DFT results

[HISS] V_O carrying 2 extra H atoms near the SiO2 interface with the polar faces of GaN, depth 2.5 Å in a-SiO2 from interface 1 with the Ga face (0001) of GaN (remark: one site in one model; shallow levels aren't counted; the passivant doesn't stay bonded at the defect; the defect moves or rebonds away from this site): equilibrium charge state with EF = E_VBM of GaN = 4 e, stable charge q at the GaN conduction-band edge Fermi level position = 0.00 e